{"formula": "zinc-blende InAs", "sg": "F-43m", "xc": "derived from the relaxation of a second structure type (r2SCAN+rVV10)", "absolute DFT band gap difference from the rock-salt structure [eV]": 0.13}